orthorhombic La3Ni (space group Pnma, #62); GGA-PBEsol; cell length a 7.015 Å; cell length b 9.993 Å; unit-cell edge length c 6.455 Å
Mn15Si26 (space group I-42d); rev-vdW-DF2; cell length a 5.477 Å; unit-cell edge length c 64.970 Å [experimental value: a = 5.531, c = 65.311 Å (tetragonal)]